Simulation summary

rev-vdW-DF2 gives C49-TiSi2(021), Si-terminated, with one Si at 0.3 Å depth replaced by Sn (axes a < c < b) (remark: the real surface would probably be partly covered by its own adatoms) a Sn height above the topmost atoms of the clean surface of 0.24 Å, a Sn displacement from the ideal lattice site of 0.51 Å, a Sn–Si nearest-neighbour distance of 2.83 Å, a Sn–Ti nearest-neighbour distance of 2.96 Å, a partial charge on Sn from Bader analysis of -0.04 e and a maximum host-atom displacement of 0.07 Å.